First-principles data

Task: estimate the HSE06 ΔSCF on r2SCAN+rVV10 geometries result for a surface O atom (bonded to 2 Hf, and to Zr of the adsorbate; 1.4 Å below the adsorbate-free surface's top heavy atom) beside the adsorbed product of the step O-H* + Zr(NMe2)4 → O-Zr(NMe2)3* + HNMe2 on amorphous HfO2 with 6.7 OH per nm² (coverage 0.84 per nm²) (remark: its lab check passed, but had no case like this; one small patch, and a learned potential made the glass; the product may have lower forms).
Answer: EB(O 1s) (adsorbate-free surface E_vac = 0, calibrated to one experimental line) 534.42 eV and O 1s BE shift from the substrate signal 0.07 eV

Q: What does r2SCAN ΔSCF on r2SCAN+rVV10 geometries give for a surface O atom (bonded to Si; accepting an H bond from F; 0.1 Å above the adsorbate-free surface's top heavy atom) beside reacted atomic F (turned into HF (with H from the slab, with no bond to the surface)) on α-cristobalite SiO2(101) with 4.9 single silanols per nm² (coverage 0.61 per nm²) (remark: its lab check passed, but had no case like this; other products may be lower; less sure, as electrons probably drifted into a level that the hole pulls down; about the mean of a spin-split line)?
A: The EB(O 1s) (adsorbate-free surface E_vac = 0, calibrated to one experimental line) is 539.00 eV, the O 1s BE shift from the substrate signal is 1.03 eV and the final-state component of the O 1s CLS (referenced to the substrate line) is -0.87 eV.

Q: What does HSE06 ΔSCF on r2SCAN+rVV10 geometries give for an O atom (bonded to C, and to Zr of the surface) of intact adsorbed EtCOOH on hydroxyl-covered monoclinic ZrO2(-111) with a bridging OH density of 4.5 × 10¹⁴ cm⁻² (θ = 0.75 nm⁻²) (remark: its lab check passed, but had no case like this; at best metastable, as a reacted form is lower; a bond of the surface opens)?
A: The EB(O 1s) (adsorbate-free surface E_vac = 0, calibrated to one experimental line) is 536.75 eV and the O 1s BE shift from the substrate signal is 2.11 eV.

Task: estimate the HSE06 ΔSCF on r2SCAN+rVV10 geometries result for a surface O atom (bonded to 3 Al; 2.4 Å below the adsorbate-free surface's top heavy atom) beside reacted aniline (turned into C6H8N (with H from the slab, with no bond to the surface)) on hydroxylated α-Al2O3(0001) surface with 5.1 terminal and 5.1 bridging OH groups per nm² (θ = 0.73 nm⁻²) (remark: other products may be lower).
Answer: EB(O 1s) (adsorbate-free surface E_vac = 0, calibrated to one experimental line) 535.91 eV and O 1s BE shift from the substrate signal -0.57 eV